Simulation summary

r²SCAN+rVV10 gives triclinic C10H9N3 (P-1, no. 2) a CBM effective mass of 5.10 mₑ.